The reaction Si-O + NH3 → Si-NH2 + H-O of one molecule with one Si-O bond in non-crystalline Y₂Si₂O₇ (one representative site, d(Si–O) = 1.67 Å, ∠Si–O–Si = 123°, attacked Si bound to 4 O, leaving O to 2 Si) was studied in r²SCAN+rVV10 (remark: a learned potential made the glass; other bonds change too), where its ΔE_ZPE (free gas + empty glass → pre-reactive complex) equals 0.17 eV and its ZPE-corrected minus uncorrected reaction energy (both measured from the free gas and the empty glass) equals 0.17 eV.